compound; space group; theory; calculated band gap [eV]
Hf2Br3Cl3; Pmmn; HSE; 0.7
K2MgSiS4; C2; HSEsol; 4.2
HgPtF6; R-3; HSE; 3.9
K2NiF4-type K2MgF4; -; DD-r²SCANH; 12.9
Rb2HfAs2; Ibam; GGA-PBE; 0.6
LuMn2S4; Fd-3m; r²SCAN; 0.0
Ag3F8; P-1; HSE; 2.2
CeB3N4; P-62c; GGA-PBE; 0.2
Sr2Lu2Hg3O8; R-3m; DD-r²SCANH with spin-orbit coupling; 4.6
FeTiO3; C2/c; r²SCAN+U; 1.8
RbAsCl6; R-3m; HSE; 1.7
Li2Al2SeSCl4; P2/c; HSE; 5.4
Y12Ni3Zn4; R3; r²SCAN+rVV10; 0.0
Y2ZnO2Cl4; P-4m2; r²SCAN+rVV10; 4.1
BaZnAs; I-4m2; r²SCAN; 0.0
SbPS2; C2/c; r²SCAN+D4; 1.6